{"compound": "Si(111):H (1 H per top Si)", "system": "etch step (*Si)Si(OH)3 + H2O(g) + NH3(g) → *SiH + NH3(g) + Si(OH)4(g) (H2O breaking the last Si-Si back bond, with NH3 as the proton's relay; once the site has reacted with 2 H2O), 1.15 nm² surface cell", "method": "HSE06-D3(BJ)//r2SCAN+rVV10", "remark": "its k-points omit Γ, so the gap may be too wide", "calculated initial thin-slab band gap including surface states [eV]": 1.93, "highest occupied level of the slab relative to the vacuum level before reaction [eV]": -5.13, "slab LUMO energy vs. vacuum before the reaction step [eV]": -3.20}
{"compound": "fluorine-terminated (0001) surface of α-quartz SiO2 (9.7 F atoms per nm²)", "system": "etch step (*O)SiF3 + HF(g) + HF(g) → *OH + HF(g) + SiF4(g) (HF breaking the last Si-O back bond, with a second HF as the proton's relay; once the site has reacted with 1 HF), 1.44 nm² surface cell", "method": "HSE06-D3(BJ)//r2SCAN+rVV10", "remark": "one edge is a state of the slab's back", "calculated initial thin-slab band gap including surface states [eV]": 7.74, "highest occupied level of the slab relative to the vacuum level before reaction [eV]": -10.19, "slab LUMO energy vs. vacuum before the reaction step [eV]": -2.46, "calculated electronic gap of the thin product slab (surface states included, no gas-phase products present) [eV]": 7.66, "slab HOMO energy vs. vacuum after reaction, with any gas-phase product removed [eV]": -9.95, "E_LUMO of the reacted slab (E_vac = 0, any gas product removed) [eV]": -2.30}